When SrLaO2At (P21/m, #11) is calculated with r2SCAN+rVV10, the VB1–VB2 splitting is 0.01 eV.

We ran r2SCAN+rVV10 on Rb2KLuI6 (Fm-3m, #225) and found that its VB1–VB2 splitting is 0.00 eV.

When C5H5N5 (P21/c, #14) is calculated with r2SCAN+rVV10, the VB1–VB2 splitting is 0.05 eV.

We ran r²SCAN on corundum-type In2O3 (R-3c) and found that its VB1–VB2 splitting is 0.00 eV.